Q: What does r²SCAN give for Rb2Al2Sb2O7 [P-3m1]?
A: The size of the Al NMR quadrupolar coupling C_Q is 2.62 MHz, the highest Al NQR frequency is 0.787 MHz, the principal EFG component V_zz at the Sb site is -33.8 ×10²¹ V/m², the electric field gradient asymmetry η at the antimony nucleus is 0.00, the size of the Sb NMR quadrupolar coupling C_Q is 443 MHz and the highest Sb NQR frequency is 133 MHz.

Task: estimate the r²SCAN result for D019 Mn3Ga [P6_3/mmc, #194].
Answer: size of the Ga NMR quadrupolar coupling C_Q 3.74 MHz and highest Ga NQR frequency 2.06 MHz

Q: What does r²SCAN give for rubidium zinc beryllium fluoride (Rb2Zn3BeF12) [R-3m, #166]?
A: The size of the Zn NMR quadrupolar coupling C_Q is 4.05 MHz, the highest Zn NQR frequency is 1.16 MHz and the principal EFG component V_zz at the Be site is 0.01 ×10²¹ V/m².

Q: What does r²SCAN give for magnesium tantalum fluoride (MgTaF6) [P-1, #2]?
A: The size of the Ta NMR quadrupolar coupling C_Q is 1066 MHz and the highest Ta NQR frequency is 227 MHz.